Calculated properties

Calculations on atomic O adsorbed on α-quartz SiO2(0001) with 9.7 geminal silanols per nm² (coverage 0.70 per nm², reacted: O2H (with OH from the surface, on Si)) with r2SCAN+rVV10 (remark: this method missed its lab check; other products may be lower) yield an adsorption energy with surface reaction, referenced to the gas-phase molecule (exothermic negative) of -1.57 eV.
With HSE06-D3//r2SCAN+rVV10, we obtain for ZrCp(NMe2)3 adsorbed on Si(100)-(2×1), with one OH and one H on each dimer, and every OH on the same side of the row (coverage 0.85 per nm², reacted: ZrC11H24N3 (with H from the surface, on O)) (remark: not checked against measurements; other products may be lower) an adsorption energy with surface reaction, referenced to the gas-phase molecule (exothermic negative) of -2.53 eV.
Calculations on SiCl4 adsorbed on hydroxylated monoclinic HfO2(-111), with 2.3 terminal OH and 2.3 bridging OH per nm² (coverage 0.76 per nm², reacted: split into SiCl3 (on Hf and O) and Cl (on Hf), 1 Si-Cl bond opened) with HSE06-D3//r2SCAN+rVV10 (remark: not checked against measurements; other products may be lower) yield an adsorption energy with surface reaction, referenced to the gas-phase molecule (exothermic negative) of -2.95 eV.
Calculations on Sn(NMe2)4 adsorbed on bare AlN(10-10) (coverage 0.59 per nm², reacted: split into SnC4H12N2 (on Al and N), C2H6N (on Al and N) and C2H6N (on Al), 2 Sn-N and 1 C-H bonds opened and 1 N-H bond formed) with rev-vdW-DF2//r2SCAN+rVV10 (remark: not checked against measurements; other products may be lower) yield an adsorption energy with surface reaction, referenced to the gas-phase molecule (exothermic negative) of -6.11 eV.
Calculations on SiH₃Cl adsorbate on a clean TiSi₂(001) substrate (C54 phase) (coverage 0.64 per nm², reacted: split into SiH3 (on Si and Ti) and Cl (on Ti), 1 Si-Cl bond opened) with optB88-vdW (remark: not checked against measurements; the thin slab distorts; the surface is metastable, as it has a lower form; other products may be lower) yield an adsorption energy with surface reaction, referenced to the gas-phase molecule (exothermic negative) of -2.31 eV.
With r2SCAN+rVV10, we obtain for TaCl₅ on O-precovered Ir(111) (quarter monolayer, fcc hollows, 2×2 periodicity) (coverage 0.98 per nm², reacted: split into TaCl4 (on Ir and O) and Cl (on Ir), 1 Ta-Cl bond opened) (remark: not checked against measurements; other products may be lower) an adsorption energy with surface reaction, referenced to the gas-phase molecule (exothermic negative) of -3.54 eV.
Calculations on SiH3(NMe2) adsorbed on bare β-Ga2O3(010) (coverage 0.73 per nm², reacted: split into SiC2H8N (on Ga and O) and H (on Ga), 1 Si-H bond opened) with rev-vdW-DF2//r2SCAN+rVV10 (remark: not checked against measurements; the surface is metastable, as it has a lower form; other products may be lower) yield an adsorption energy with surface reaction, referenced to the gas-phase molecule (exothermic negative) of -3.38 eV.
With rev-vdW-DF2, we obtain for SiI₄ on unpassivated, bare W(110) (coverage 0.88 per nm², reacted: split into Si (on W) and 4 × I (on W), 4 I-Si bonds opened) (remark: the same calculation in r2SCAN+rVV10 missed its lab check) an adsorption energy with surface reaction, referenced to the gas-phase molecule (exothermic negative) of -8.43 eV.
With vdW-DF2, we obtain for ZnEt2 adsorbed on bare Ti(0001) (coverage 0.84 per nm², reacted: split into ZnC2H5 (on Ti), C2H2 (on Ti) and 3 × H (on Ti), 1 Zn-C and 3 C-H bonds opened) (remark: the same calculation in r2SCAN+rVV10 missed its lab check; other products may be lower) an adsorption energy with surface reaction, referenced to the gas-phase molecule (exothermic negative) of -4.26 eV.
Calculations on ruthenocene (RuCp2) on the adsorbate-free Ni(111) surface (coverage 1.20 per nm², reacted: split into RuC10H9 (on Ni) and H (on Ni), 1 C-H bond opened) with rev-vdW-DF2 (remark: the same calculation in r2SCAN+rVV10 missed its lab check; other products may be lower) yield an adsorption energy with surface reaction, referenced to the gas-phase molecule (exothermic negative) of -1.25 eV.
Calculations on SiMeCl3 adsorbed on bare Mo(110) (coverage 0.89 per nm², reacted: split into SiCH3 (on Mo) and 3 × Cl (on Mo), 3 Si-Cl bonds opened) with rev-vdW-DF2 (remark: the same calculation in r2SCAN+rVV10 missed its lab check; other products may be lower) yield an adsorption energy with surface reaction, referenced to the gas-phase molecule (exothermic negative) of -5.31 eV.
With rev-vdW-DF2//r2SCAN+rVV10, we obtain for Ti(NMe2)4 adsorbed on Si0.5Ge0.5(100)-(2×1), with one Cl on each dimer atom (coverage 0.82 per nm², reacted: split into TiC6H18N3Cl (with Cl from the surface, unbound) and C2H6N (on Si), 1 Ti-N bond opened) (remark: not checked against measurements; one random arrangement of the alloy; other products may be lower) an adsorption energy with surface reaction, referenced to the gas-phase molecule (exothermic negative) of -1.47 eV.
Calculations on AlMe3 adsorbed on fluorinated wurtzite ZnO(0001), with 5.6 bridging F per nm² (coverage 0.92 per nm², reacted: split into AlC2H6 (on F and Zn) and CH3 (on Zn), 1 Al-C bond opened) with HSE06-D3//r2SCAN+rVV10 (remark: not checked against measurements; the slab has an unscreened polarization field; counts from the monomer, though the vapour can be largely dimers; other products may be lower) yield an adsorption energy with surface reaction, referenced to the gas-phase molecule (exothermic negative) of -3.12 eV.
With ωB97M-V//r2SCAN+rVV10, we obtain for XeF₂ on amorphous Al₂O₃ with 7.2 OH/nm² (coverage 0.90 per nm², reacted: split into Xe (unbound) and 2 × F (on Al), 2 Xe-F bonds opened) (remark: not checked against measurements; one small patch, and a learned potential made the glass; the surface is metastable, as it has a lower form; other products may be lower) an adsorption energy with surface reaction, referenced to the gas-phase molecule (exothermic negative) of -2.25 eV.
With r2SCAN+rVV10, we obtain for acetic acid adsorbed on bare NiSi(010), in the setting Pnma, whose b is the shortest axis (coverage 0.89 per nm², reacted: split into C2H3O (on Ni and Si) and OH (on Si), 1 C-O bond opened) (remark: not checked against measurements; the thin slab distorts; the surface is metastable, as it has a lower form; other products may be lower) an adsorption energy with surface reaction, referenced to the gas-phase molecule (exothermic negative) of -2.81 eV.
With r2SCAN+rVV10, we obtain for iPrOH adsorbed on bare TiN(111), ending in Ti (coverage 1.08 per nm², reacted: split into C3H7O (on Ti) and H (on Ti), 1 O-H bond opened) (remark: this method missed its lab check; the slab's magnetism is unchecked; the slab's magnetism is probably much exaggerated; other products may be lower) an adsorption energy with surface reaction, referenced to the gas-phase molecule (exothermic negative) of -4.44 eV.
With RPBE-D3//r2SCAN+rVV10, we obtain for SiH3(NMe2) adsorbed on fluorinated rutile TiO2(110), with 5.2 terminal F and 5.2 bridging F per nm² (coverage 0.87 per nm², reacted: its Si on 2 F, rearranged, and in the adsorbate 1 Si-H bond opened and 1 N-H bond formed) (remark: not checked against measurements; electrons probably enter the slab's conduction band, so it's sensitive to the cell and method; depends on the slab's thickness; the surface is metastable, as it has a lower form; other products may be lower) an adsorption energy with surface reaction, referenced to the gas-phase molecule (exothermic negative) of -3.25 eV.
With r2SCAN+rVV10, we obtain for clean InP(110) with adsorbed HCl (coverage 0.68 per nm², reacted: split into Cl (on In) and H (on P), 1 Cl-H bond opened) (remark: this method missed its lab check; other products may be lower) an adsorption energy with surface reaction, referenced to the gas-phase molecule (exothermic negative) of -1.39 eV.
Calculations on ClF3 adsorbed on amorphous Si3N4 with 4.3 NH2 and 4.3 NH per nm² (coverage 0.86 per nm², reacted: split into FCl (unbound) and 2 × F (on Si), 2 Cl-F bonds opened) with ωB97M-V//r2SCAN+rVV10 (remark: not checked against measurements; one small patch, and a learned potential made the glass; the surface is metastable, as it has a lower form; other products may be lower) yield an adsorption energy with surface reaction, referenced to the gas-phase molecule (exothermic negative) of -3.84 eV.
Calculations on WCl₅(ads) on bare monoclinic-phase ZrO₂(-111) (coverage 0.75 per nm², reacted: split into WCl4 (on O and Zr) and Cl (on Zr), 1 W-Cl bond opened) with RPBE-D3//r2SCAN+rVV10 (remark: not checked against measurements; other products may be lower) yield an adsorption energy with surface reaction, referenced to the gas-phase molecule (exothermic negative) of -3.00 eV.
Calculations on SiMe2(NMe2)2 adsorbed on Ru(0001), with a full layer of H in fcc hollows (coverage 0.99 per nm², reacted: SiC6H19N2 (with H from the surface, unbound)) with rev-vdW-DF2 (remark: not checked against measurements; other products may be lower) yield an adsorption energy with surface reaction, referenced to the gas-phase molecule (exothermic negative) of -0.72 eV.
Calculations on SiMe3(OMe) adsorbed on bare θ-TaN(0001), ending in Ta (coverage 1.12 per nm², reacted: split into SiC3H9O (on Ta), CH2 (on Ta) and H (on Ta), 1 Si-C and 1 C-H bonds opened) with vdW-DF2 (remark: the same calculation in r2SCAN+rVV10 missed its lab check; the surface is metastable, as it has a lower form; other products may be lower) yield an adsorption energy with surface reaction, referenced to the gas-phase molecule (exothermic negative) of -3.07 eV.
With rev-vdW-DF2//r2SCAN+rVV10, we obtain for adsorption system of NF₃ on hydroxylated Y₂O₃(111) (bixbyite), 3.1 bridging OH nm^-2 (coverage 0.52 per nm², reacted: split into NO (with O from the surface, on O and Y) and 3 × F (on Y), 3 F-N bonds opened) (remark: not checked against measurements; other products may be lower) an adsorption energy with surface reaction, referenced to the gas-phase molecule (exothermic negative) of -6.28 eV.
With r2SCAN+rVV10, we obtain for Hf(MeCp)2Me(OMe) adsorbed on bare Cu2O(111) (coverage 0.81 per nm², reacted: split into HfC13H17O (on O) and CH3 (on Cu), 1 Hf-C bond opened) (remark: not checked against measurements; other products may be lower) an adsorption energy with surface reaction, referenced to the gas-phase molecule (exothermic negative) of -2.80 eV.